First-principles data

compound & case & functional & remark & result \\
\hline
otherwise clean Si(001)-2×1 & reaction SiH2* → SiH* + H* (decomposition of an adsorbed fragment; the group's H moves to a surface Si atom that is two bonds from its site) bridging the two atoms of one dimer (Si and Ge), 2.36 nm² cell & HSE06-D3(BJ)//r2SCAN+rVV10 & not checked against measurements; the path was followed in a higher electronic state & ΔE$_{rxn}$ 0.08 eV \\
Mo self-adatom on the (310) face of BCC Mo & bulk-truncated surface & DFT (PBEsol) & not checked against measurements & formation energy relative to the bulk 0.38 eV \\
amorphous InGaZnO4 of low density (4.75 g/cm³) & O atom (bonded to 1 In, 1 Ga and 1 Zn; 3.38 Å from the defect) at interstitial H (charge +1; as a hydroxyl; nearest metals Ga at 2.4 Å, In at 2.6 Å, Zn at 2.8 Å, Ga at 3.2 Å and Zn at 3.3 Å) & HSE06 on r2SCAN geometries & such values missed their lab check; a learned potential made the glass & C_Q(¹⁷O) 5.43 MHz \\
Ru(cyclo[CCHCHCHCH])(C$_{2}$H$_{5}$)(CO)$_{2}$/Ru(0001) & - & RPBE//rev-vdW-DF2 & the same calculation in rev-vdW-DF2 missed its lab check; a ligand is bound by another atom than usual & E$_{form}$ using solid Ru and CH$_{4}$, H$_{2}$O and H$_{2}$ gases as references 11.11 eV \\
methylated a-SiO$_{2}$ (SiOCH model) with 2.8 Si-CH$_{3}$ and 1.4 OH per nm² & reaction [C2H3O2]* + RuCp2 → C5H5* + [C2H3O2]Ru(C5H5) (RuCp2 = bis(cyclopentadienyl)ruthenium) at a full inhibitor layer of acetic acid (bound by AcOH + OH* → C2H3O2* + H2O; 0.7 per nm²), slab cell with a surface area of 1.45 nm² & optB88-vdW//r2SCAN+rVV10 & not checked against measurements; one patch of a glass that a learned potential made; the slab may have a lower form & reaction energy from the separated reactants to the separated products 2.56 eV \\
Si(111), with one H on each top Si atom & gain peak (mostly the Si-H stretch of SiH bonded to three Si; the lower in wavenumber of 2 such) in the infrared difference spectrum (after less before, reacting groups only, field normal to the surface, 20 cm-1 line width) of the step Si-H* + SiMe3(NMe2) → Si-SiMe3* + HNMe2, 1.2 nm² cell & r2SCAN+rVV10 & the product may have lower forms & harmonic vibrational frequency 2128 1/cm \\
Heusler LaAg$_{2}$In & geometry optimized at the r²SCAN level & DFT (PBEsol) & the lattice has imaginary phonons at 295 K in one or more functionals & average carrier speed at the Fermi level 6.54 ×10⁵ m/s \\
C$_{2}$H$_{2}$* → CHC* + H* on the Al-terminated θ-CuAl$_{2}$(001) surface & - & optB88-vdW//rev-vdW-DF2 & not checked against measurements; the surface itself rearranges & reaction energy relative to isolated adsorbed species, without coadsorbate interactions 0.78 eV \\
clean W(110) & N atom (in C8H23N4Ti; bonded to 2 C and Ti, and to W of the surface; one of 3 alike) of reacted Ti(NMe2)4 (split into C8H23N4Ti (on W) and H (on W)), at a coverage of 0.88/nm² & RPBE ΔSCF on r2SCAN+rVV10 geometries & not checked against measurements; other products may be lower & N 1s binding energy shift with respect to N bound to 2 C and one Ti in gas-phase TDMAT (work function of the adsorbate-free surface added) 0.75 eV \\
polar Pca2₁ phase of HfO$_{2}$ with 12.5 cat.% Nb and N on 6.25% of anion sites & zero stress, single Hf$_{28}$Nb$_{4}$O$_{60}$N$_{4}$ SQS cell, homogeneous polarization switching with polar and spacer layers interchanged & DFT-LDA & not checked against measurements & energy of the switched state relative to the initial state, with the dopant sites unchanged 43.5 meV per formula unit; P$_{s}$ = ΔP/2 along the c axis 59.0 μC/cm2 \\
SiClF$_{2}$* → SiF$_{2}$* + Cl* on the Si-terminated tetragonal WSi$_{2}$(112) surface & - & RPBE//rev-vdW-DF2 & not checked against measurements & reaction energy relative to isolated adsorbed species, without coadsorbate interactions -0.06 eV \\
wurtzite GaN doped with 4.17% Er on the cation sites & stress-free, Ga$_{46}$Er$_{2}$N$_{48}$ SQS supercell, one configuration, monodomain & hybrid DFT (HSE06) & the same calculation in r2SCAN+rVV10 missed its lab check & piezoelectric charge constant d33 3.3 pm/V; piezoelectric charge constant d31 -1.6 pm/V; piezoelectric charge constant d15 -3.2 pm/V; effective d33,f of a film clamped by its substrate, along c 2.37 pm/V \\